LAK gives GeSn2S3Se3 (space group P3m1) a me* of 0.41 m_e.
mBJ gives ScIn₄Al₃N₈ (space group Pm, monoclinic) a me* of 0.27 m_e.
LDA gives Sc₂GaAlO₆ (space group Cm, monoclinic) a me* of 0.56 m_e.
PBE gives MgGe₂ZnO₄ (space group P3m1, trigonal) a me* of 0.53 m_e.
r²SCAN predicts that Hg3ZnS3Se (space group Pm) (remark: doubtful: the gap is so narrow that the bands may be inverted) has a me* of 0.04 m_e.
LDA gives Sc4In2GaAlN8 (space group Cm) (+3% uniaxial strain along [010]) (remark: doubtful) a me* of 0.43 m_e.
LDA predicts that 2H-copper(I) gallium oxide (space group P6₃/mmc, hexagonal) has a me* of 0.49 m_e.
r²SCAN+SOC predicts that Ga2AlN3 (space group C2/m) has a me* of 0.25 m_e.
GLLB-SC gives Li₉P₂N (space group R3̄m, rhombohedral) (+3% biaxial strain in the (10-10) plane) (remark: doubtful) a me* of 0.45 m_e.
PBEsol gives MgCdZn6O8 (space group Cm) (+1% biaxial strain in the (001) plane) a me* of 0.14 m_e.
GLLB-SC predicts that InGa₂P₃ (space group I4̄m2, tetragonal) (+2.25% shear strain between [100] and [001]) (remark: doubtful) has a me* of 0.14 m_e.
LDA gives HfZrTiSiO₈ (space group P2, monoclinic) (-1% biaxial strain in the (100) plane) a me* of 0.90 m_e.